Relaxed structures from a DFT study of Mo(CH2CHCH2)Cp(CO)2 adsorbed on Mo(110) precovered with 9.1 O per nm²

They can include metastable forms and reference structures, such as a clean host or a free molecule. Learned potentials proposed many of the starting structures, and made any amorphous part.

A slab (C10H10Mo101O18), relaxed in rev-vdW-DF2 with the first 50 atoms held:
139
Lattice="13.6343 0 0 -4.5448 12.8545 0 0 0 25" pbc="T T F"
Mo 0 0 6
Mo 2.727 0 6
Mo 5.454 0 6
Mo 8.181 0 6
Mo 10.907 0 6
Mo -0.909 2.571 6
Mo 1.818 2.571 6
Mo 4.545 2.571 6
Mo 7.272 2.571 6
Mo 9.998 2.571 6
Mo -1.818 5.142 6
Mo 0.909 5.142 6
Mo 3.636 5.142 6
Mo 6.363 5.142 6
Mo 9.089 5.142 6
Mo -2.727 7.713 6
Mo 0 7.713 6
Mo 2.727 7.713 6
Mo 5.454 7.713 6
Mo 8.181 7.713 6
Mo -3.636 10.284 6
Mo -0.909 10.284 6
Mo 1.818 10.284 6
Mo 4.545 10.284 6
Mo 7.272 10.284 6
Mo 0.909 1.286 8.226
Mo 3.636 1.286 8.226
Mo 6.363 1.286 8.226
Mo 9.089 1.286 8.226
Mo 11.816 1.286 8.226
Mo 0 3.856 8.226
Mo 2.727 3.856 8.226
Mo 5.454 3.856 8.226
Mo 8.181 3.856 8.226
Mo 10.907 3.856 8.226
Mo -0.909 6.427 8.226
Mo 1.818 6.427 8.226
Mo 4.545 6.427 8.226
Mo 7.272 6.427 8.226
Mo 9.999 6.427 8.226
Mo -1.818 8.998 8.226
Mo 0.909 8.998 8.226
Mo 3.636 8.998 8.226
Mo 6.363 8.998 8.226
Mo 9.089 8.998 8.226
Mo -2.727 11.569 8.226
Mo 0 11.569 8.226
Mo 2.727 11.569 8.226
Mo 5.454 11.569 8.226
Mo 8.181 11.569 8.226
Mo 8.178 0.002 10.433
Mo 7.256 2.571 10.431
Mo 12.713 2.575 10.447
Mo 10.89 7.741 10.43
Mo 4.565 10.259 10.431
Mo 9.957 10.303 10.441
Mo 5.441 0.033 10.468
Mo 13.594 0.018 10.455
Mo 2.689 0.067 10.452
Mo 9.987 2.524 10.463
Mo 1.782 2.636 10.454
Mo 4.536 2.586 10.453
Mo -1.804 5.148 10.495
Mo 6.372 5.112 10.476
Mo 9.101 5.076 10.461
Mo 0.894 5.216 10.49
Mo 3.641 5.154 10.452
Mo 2.739 7.743 10.466
Mo 5.46 7.685 10.453
Mo 8.154 7.66 10.468
Mo -0.013 7.791 10.461
Mo 7.26 10.234 10.474
Mo 1.819 10.327 10.462
Mo -0.962 10.357 10.483
Mo 6.365 12.799 10.47
Mo 9.056 1.248 12.578
Mo 10.907 3.683 12.626
Mo 10.062 6.401 12.566
Mo 3.607 8.997 12.642
Mo 2.687 11.51 12.636
Mo -2.866 11.947 12.644
Mo 11.788 1.102 12.694
Mo 6.333 1.22 12.687
Mo 3.511 1.41 12.705
Mo 0.789 1.662 12.678
Mo 5.43 3.796 12.71
Mo 2.661 4.002 12.698
Mo 7.325 6.327 12.658
Mo 4.539 6.384 12.701
Mo 1.799 6.601 12.716
Mo -0.94 6.815 12.729
Mo 9.041 8.773 12.713
Mo 0.791 9.146 12.7
Mo -2.02 9.26 12.657
Mo 8.223 11.324 12.665
Mo 5.41 11.521 12.66
Mo -0.135 11.683 12.734
Mo 8.135 3.761 12.822
Mo -0.007 4.236 12.795
Mo 6.279 8.937 12.83
O 13.554 0.079 13.687
O 12.543 2.717 13.682
O -3.58 10.313 13.7
O 10.33 0.268 13.84
O 4.974 2.112 13.877
O 2.224 2.387 13.916
O 4.127 4.762 13.892
O 1.435 4.992 13.939
O 5.974 7.288 13.873
O 3.272 7.416 13.879
O 0.477 7.576 13.934
O 2.315 9.916 13.856
O -0.598 10.033 13.878
O 6.722 10.553 13.886
O 1.4 12.443 13.865
O -1.439 12.654 13.92
C 11.309 5.251 13.978
O -1.026 5.411 14.306
C 8.735 7.037 14.287
C 8.071 2.116 14.541
C 6.674 4.179 14.711
O 8.51 8.252 14.684
H 7.145 1.609 14.887
H 8.925 1.601 15.011
C 8.004 3.576 14.977
Mo 9.571 5.335 15.02
H 5.862 3.536 15.083
H 6.548 5.201 15.088
H 8.349 3.657 16.018
H -2.048 7.297 16.152
H -1.472 4.692 16.546
C 10.899 6.546 16.537
C 11.204 5.165 16.744
C 9.544 6.756 16.915
H 9.013 7.702 16.87
C 10.043 4.532 17.243
C 9.004 5.513 17.339
H 9.965 3.477 17.502
H 7.986 5.348 17.688

A slab (C10H10Mo101O18), relaxed in rev-vdW-DF2 with the first 50 atoms held:
139
Lattice="13.6343 0 0 -4.5448 12.8545 0 0 0 25" pbc="T T F"
Mo 0 0 6
Mo 2.727 0 6
Mo 5.454 0 6
Mo 8.181 0 6
Mo 10.907 0 6
Mo -0.909 2.571 6
Mo 1.818 2.571 6
Mo 4.545 2.571 6
Mo 7.272 2.571 6
Mo 9.998 2.571 6
Mo -1.818 5.142 6
Mo 0.909 5.142 6
Mo 3.636 5.142 6
Mo 6.363 5.142 6
Mo 9.089 5.142 6
Mo -2.727 7.713 6
Mo 0 7.713 6
Mo 2.727 7.713 6
Mo 5.454 7.713 6
Mo 8.181 7.713 6
Mo -3.636 10.284 6
Mo -0.909 10.284 6
Mo 1.818 10.284 6
Mo 4.545 10.284 6
Mo 7.272 10.284 6
Mo 0.909 1.286 8.226
Mo 3.636 1.286 8.226
Mo 6.363 1.286 8.226
Mo 9.089 1.286 8.226
Mo 11.816 1.286 8.226
Mo 0 3.856 8.226
Mo 2.727 3.856 8.226
Mo 5.454 3.856 8.226
Mo 8.181 3.856 8.226
Mo 10.907 3.856 8.226
Mo -0.909 6.427 8.226
Mo 1.818 6.427 8.226
Mo 4.545 6.427 8.226
Mo 7.272 6.427 8.226
Mo 9.999 6.427 8.226
Mo -1.818 8.998 8.226
Mo 0.909 8.998 8.226
Mo 3.636 8.998 8.226
Mo 6.363 8.998 8.226
Mo 9.089 8.998 8.226
Mo -2.727 11.569 8.226
Mo 0 11.569 8.226
Mo 2.727 11.569 8.226
Mo 5.454 11.569 8.226
Mo 8.181 11.569 8.226
Mo 4.501 2.576 10.433
Mo 7.246 2.564 10.444
Mo 6.327 5.11 10.432
Mo 0.004 7.735 10.449
Mo 5.444 7.731 10.447
Mo 8.163 7.716 10.407
Mo -2.736 7.751 10.406
Mo -3.629 10.3 10.436
Mo 2.713 0.026 10.475
Mo 5.453 0.007 10.46
Mo 8.172 0.002 10.48
Mo 10.871 0.009 10.464
Mo 13.605 0.023 10.464
Mo 1.759 2.605 10.47
Mo 9.951 2.579 10.468
Mo 12.672 2.617 10.488
Mo 9.061 5.144 10.471
Mo 0.867 5.178 10.504
Mo 3.605 5.164 10.454
Mo 11.788 5.182 10.468
Mo 2.73 7.733 10.466
Mo -0.905 10.298 10.465
Mo 1.83 10.291 10.465
Mo 4.548 10.286 10.467
Mo 7.265 10.277 10.472
Mo 3.503 1.305 12.647
Mo 5.361 3.851 12.624
Mo 4.507 6.414 12.641
Mo 7.226 6.411 12.55
Mo 9.968 6.579 12.573
Mo -1.838 9.126 12.641
Mo 8.168 11.705 12.624
Mo 6.211 1.311 12.674
Mo 8.941 1.333 12.73
Mo 0.776 1.404 12.709
Mo 11.713 1.381 12.702
Mo 2.621 3.869 12.71
Mo 10.646 3.87 12.671
Mo 1.737 6.499 12.705
Mo -1.016 6.611 12.71
Mo 3.679 8.988 12.737
Mo 6.43 8.989 12.651
Mo 0.902 9.074 12.708
Mo 9.115 9.095 12.682
Mo -0.045 11.629 12.715
Mo 2.681 11.594 12.7
Mo 5.465 11.558 12.728
Mo -2.789 11.653 12.701
Mo 7.923 3.875 12.831
Mo -0.153 3.999 12.824
O 4.053 4.783 13.81
O 2.264 2.241 13.892
O -0.53 2.331 13.914
O 10.41 2.274 13.896
O 1.322 4.85 13.903
O 3.261 7.333 13.876
O 0.417 7.461 13.884
O 2.337 9.944 13.891
O 5.151 9.882 13.886
O -3.148 9.982 13.904
O -0.458 9.979 13.879
O 4.125 12.497 13.875
O 6.859 12.541 13.86
O -4.093 12.577 13.877
O -1.361 12.583 13.883
O 1.35 12.566 13.889
C 11.049 5.389 14.117
C 8.393 7.292 14.072
O -1.272 5.299 14.389
O 7.965 8.527 14.416
C 7.799 2.2 14.542
C 6.453 4.196 14.706
H 6.811 1.751 14.818
H 5.644 3.483 14.977
C 7.784 3.646 15.01
Mo 9.238 5.633 14.987
H 8.557 1.614 15.078
H 6.223 5.198 15.087
H 8.174 3.708 16.034
H 10.279 8.266 16.067
H -1.803 6.096 16.527
C 9.948 7.308 16.467
C 10.76 6.165 16.702
C 8.605 6.978 16.839
H 7.751 7.647 16.77
C 9.926 5.118 17.189
C 8.596 5.641 17.296
H 10.257 4.117 17.458
H 7.717 5.103 17.644

A slab (C10H10Mo101O18), relaxed in rev-vdW-DF2 with the first 50 atoms held:
139
Lattice="13.6343 0 0 -4.5448 12.8545 0 0 0 25" pbc="T T F"
Mo 0 0 6
Mo 2.727 0 6
Mo 5.454 0 6
Mo 8.181 0 6
Mo 10.907 0 6
Mo -0.909 2.571 6
Mo 1.818 2.571 6
Mo 4.545 2.571 6
Mo 7.272 2.571 6
Mo 9.998 2.571 6
Mo -1.818 5.142 6
Mo 0.909 5.142 6
Mo 3.636 5.142 6
Mo 6.363 5.142 6
Mo 9.089 5.142 6
Mo -2.727 7.713 6
Mo 0 7.713 6
Mo 2.727 7.713 6
Mo 5.454 7.713 6
Mo 8.181 7.713 6
Mo -3.636 10.284 6
Mo -0.909 10.284 6
Mo 1.818 10.284 6
Mo 4.545 10.284 6
Mo 7.272 10.284 6
Mo 0.909 1.286 8.226
Mo 3.636 1.286 8.226
Mo 6.363 1.286 8.226
Mo 9.089 1.286 8.226
Mo 11.816 1.286 8.226
Mo 0 3.856 8.226
Mo 2.727 3.856 8.226
Mo 5.454 3.856 8.226
Mo 8.181 3.856 8.226
Mo 10.907 3.856 8.226
Mo -0.909 6.427 8.226
Mo 1.818 6.427 8.226
Mo 4.545 6.427 8.226
Mo 7.272 6.427 8.226
Mo 9.999 6.427 8.226
Mo -1.818 8.998 8.226
Mo 0.909 8.998 8.226
Mo 3.636 8.998 8.226
Mo 6.363 8.998 8.226
Mo 9.089 8.998 8.226
Mo -2.727 11.569 8.226
Mo 0 11.569 8.226
Mo 2.727 11.569 8.226
Mo 5.454 11.569 8.226
Mo 8.181 11.569 8.226
Mo 8.151 0.016 10.444
Mo 4.511 2.577 10.438
Mo 9.943 2.572 10.444
Mo 3.601 5.146 10.438
Mo 0.002 7.738 10.449
Mo -2.736 7.753 10.406
Mo 2.716 0.033 10.471
Mo 5.455 0.004 10.46
Mo 13.622 0.016 10.45
Mo 1.766 2.603 10.465
Mo 7.252 2.562 10.455
Mo 12.674 2.6 10.491
Mo 6.328 5.115 10.454
Mo 9.068 5.137 10.46
Mo 0.867 5.167 10.504
Mo 11.795 5.177 10.464
Mo 2.738 7.726 10.469
Mo 5.46 7.712 10.457
Mo 8.142 7.719 10.453
Mo -0.912 10.304 10.464
Mo 1.822 10.3 10.452
Mo 4.564 10.278 10.454
Mo 7.274 10.268 10.489
Mo 9.983 10.318 10.456
Mo 6.339 12.85 10.45
Mo 5.425 11.579 12.539
Mo 3.521 1.304 12.645
Mo 11.769 1.381 12.632
Mo 5.375 3.85 12.628
Mo 7.283 6.401 12.607
Mo 10.018 6.545 12.569
Mo 3.615 8.987 12.632
Mo -1.839 9.13 12.635
Mo 6.237 1.305 12.677
Mo 9.011 1.292 12.716
Mo 0.806 1.399 12.702
Mo 2.65 3.887 12.706
Mo 10.667 3.858 12.658
Mo 4.516 6.423 12.666
Mo 1.751 6.49 12.702
Mo -0.984 6.616 12.716
Mo 9.144 9.046 12.685
Mo 0.877 9.071 12.697
Mo -0.04 11.64 12.702
Mo 2.728 11.555 12.717
Mo -2.819 11.669 12.699
Mo 8.104 11.707 12.724
Mo 7.961 3.864 12.814
Mo -0.126 4.019 12.837
Mo 6.429 9.044 12.978
O 4.075 4.768 13.835
O 5.91 7.303 13.841
O 3.229 7.387 13.845
O 10.478 2.215 13.871
O -0.521 2.322 13.888
O 2.281 2.25 13.882
O 1.357 4.857 13.914
O 0.433 7.475 13.893
O 2.355 9.913 13.878
O -3.144 9.989 13.887
O -0.463 9.981 13.867
O 6.747 10.757 13.91
O 4.201 12.449 13.864
O 1.382 12.54 13.877
O -4.149 12.601 13.9
O -1.362 12.571 13.877
C 11.138 5.317 14.105
C 8.555 7.265 14.11
O -1.181 5.305 14.393
C 7.834 2.159 14.513
O 8.154 8.494 14.495
C 6.495 4.167 14.692
H 6.843 1.71 14.789
H 5.684 3.448 14.944
C 7.819 3.599 14.992
Mo 9.322 5.57 14.984
H 8.582 1.566 15.057
H 6.266 5.162 15.089
H 8.212 3.659 16.014
H 10.43 8.142 16.131
C 10.07 7.186 16.509
H -1.718 5.92 16.551
C 10.847 6.015 16.724
H 7.879 7.579 16.802
C 8.715 6.888 16.866
C 9.98 4.984 17.183
C 8.666 5.543 17.294
H 10.28 3.968 17.431
H 7.768 5.024 17.624
